First-principles data

HfPd2In (P4/mmm), Al substituting for In, under +1.6% of biaxial strain in the (001) plane (on the ordered crystal's own axes), 1 in 8 | r2SCAN (remark: doubtful: it includes the strain energy of another functional's geometry) | substitutional energy: -0.02 eV
CsNaSe (P4/nmm), Hg substituting for Na, 1 in 8 | r2SCAN | substitutional energy: 2.17 eV
ScZrRuIr (F-43m), Hf substituting for Sc, 1 in 8 | PET-OMAD-S (machine-learned potential) | substitutional energy: 0.08 eV
BaBiO3 (R3), Sn substituting for Bi (site 2 of 2), 1 in 8 | SevenNet-l3i5 (machine-learned potential) | substitutional energy: -1.62 eV
Ba3 Bi1 O9 Sc2 (P$\bar{3}$m1, #164), Sr substitutional on Ba (site 2 of 2), substituted fraction x = 1/6 | r2SCAN | substitutional energy: 0.26 eV
S1 Te1 W1, Sb substitutional on Te in a sheet, substituted fraction x = 1/12 | PET-OMat-S (machine-learned potential) | substitutional energy: 0.72 eV
Ca5 O6 Zn1 (C2/m, #12), Bi substitutional on Zn, substituted fraction x = 1/4 | PET-OMat-S (machine-learned potential) | substitutional energy: 1.21 eV
Co5 Nb1 (C2/c, #15), Ni substitutional on Co (next to 10 Co and 2 Nb), substituted fraction x = 1/30 | r2SCAN (remark: doubtful) | substitutional energy: -0.18 eV
O6 Ra2 Sc1 W1 (Fm$\bar{3}$m, #225), Ta substitutional on W, substituted fraction x = 1/4 | BEEF-vdW (remark: doubtful: it includes the strain energy of another functional's geometry) | substitutional energy: -3.15 eV
In2 P2 Ra1 (P6$_{3}$/mmc, #194), Pb substitutional on In, substituted fraction x = 1/12 | HSE06 (remark: doubtful: it includes the strain energy of another functional's geometry) | substitutional energy: 1.30 eV
Cu1 P1 S3 (P4$_{2}$/mnm, #136), Sb substitutional on P, substituted fraction x = 1/8 | vdW-DF3-opt1 (remark: doubtful: it includes the strain energy of another functional's geometry) | substitutional energy: 0.99 eV
La4 O12 Ti3 (R$\bar{3}$, #148), Pd substitutional on Ti (site 1 of 2), substituted fraction x = 1/6 | PBEsol | substitutional energy: 8.41 eV
silver hexafluorotantalate (P4$_{2}$/mcm, #132), Br substitutional on F (site 1 of 2), substituted fraction x = 1/24 | SevenNet-l3i5+D3(BJ) (machine-learned potential) | substitutional energy: 2.50 eV
D022 tantalum trialuminide, As substitutional on Al (site 2 of 2), substituted fraction x = 1/27 | PBEsol | substitutional energy: 1.09 eV
Cu3 Ti1 Zn4 (P4/mmm, #123), Mn substitutional on Cu (site 2 of 3), substituted fraction x = 1/12 | SevenNet-l3i5 (machine-learned potential) (remark: doubtful: it relaxed to a cell whose proportions differ from the given one's by over 8%) | substitutional energy: -0.16 eV
Mg1 P2 Pd5 Y1 (P4/mmm, #123), Ni substitutional on Pd (14-fold site), substituted fraction x = 1/20 | r2SCAN | substitutional energy: 1.03 eV
N1 Ti2 Zn1 (P6$_{3}$/mmc, #194), S substitutional on N, substituted fraction x = 1/8 | r2SCAN | substitutional energy: 2.58 eV
Ag5Sn (R32), Cu substituting for Ag (next to 10 Ag and 2 Sn), 1 in 20 | PBEsol | substitutional energy: 0.36 eV
Ca3Ni7Zn2 (C2/m), In substituting for Zn, 1 in 6 | r2SCAN | substitutional energy: 0.40 eV
In2 Mg1 Po4 (I$\bar{4}$, #82), Na substitutional on Mg, substituted fraction x = 1/5 | r2SCAN | substitutional energy: 0.86 eV
Fr2 I6 In1 Y1 (Fm$\bar{3}$m, #225), Br substitutional on I, substituted fraction x = 1/24 | PET-MAD-S 1.6 (machine-learned potential) | substitutional energy: -0.58 eV
Nb2 Sn3 Zr3 (P6$_{3}$/mcm, #193), In substitutional on Sn, substituted fraction x = 1/12 | r²SCAN+SOC | substitutional energy: 0.49 eV
Cu1 Ga1 La1 Ni1 (R3m, #160), Au substitutional on Ni, substituted fraction x = 1/8 | OFR2 (remark: doubtful: it includes the strain energy of another functional's geometry) | substitutional energy: -0.13 eV
kesterite Cu2ZnGeS4 (I-4), Be substituting for Zn, 1 in 4 | PET-MAD-S 1.6 (machine-learned potential) | substitutional energy: -0.38 eV
MgAl2O4 (Cmcm), Co substituting for Al, 1 in 20 | r²SCAN+rVV10 | substitutional energy: 5.65 eV
Cu1 In4 Mg1 (I4/mcm, #140), Ag substitutional on Cu, substituted fraction x = 1/4 | r²SCAN+SOC (remark: doubtful: it includes the strain energy of another functional's geometry) | substitutional energy: -0.15 eV
Al1 Ca1 Zn1 (C2/m, #12), Au substitutional on Zn, substituted fraction x = 1/12 | r2SCAN | substitutional energy: -1.10 eV
Sb1 Ta2 Ti1 (P4$_{2}$/mmc, #131), Mg substitutional on Ti, substituted fraction x = 1/8 | r2SCAN | substitutional energy: 1.28 eV
Sb10 Se3 (R$\bar{3}$m, #166), S substitutional on Se (6-fold site), substituted fraction x = 1/12 | rVV10 | substitutional energy: -0.12 eV
Ni2 P3 Zr2 (P$\bar{1}$, #2), Pt substitutional on Ni (site 1 of 2), substituted fraction x = 1/8 | LDA (remark: doubtful: it includes the strain energy of another functional's geometry) | substitutional energy: 0.57 eV
D019 WCo$_{3}$, Zn substitutional on Co, substituted fraction x = 1/18 | PBEsol | substitutional energy: 0.78 eV
Ag3 P1 Se4 (Pmn2$_{1}$, #31), Ti substitutional on P, substituted fraction x = 1/4 | PBEsol | substitutional energy: -2.13 eV